Calculated properties

Q: What does r²SCAN give for the (010) AuAg₂Ge₂Si₃P₆ surface [Cm, #8]?
A: The surface energy σ is 1.00 J m⁻².